Simulation summary

| Formula | Symmetry | Functional | Reflectance dip wavelength [nm] | Reflectance R(λ_dip) [%] |
|---|---|---|---|---|
| SrCaZn2Ga2 | P-3m1 | r²SCAN | 410 | 42 |